DFT results

Calculations on Cd₂Hg₂Te₃S [P1, triclinic] with Stillinger-Weber (force field) yield a B0 of 47 GPa.

Calculations on Pb3CdSSe3 [Cm] with DFT-PBEsol yield a B0 of 57 GPa.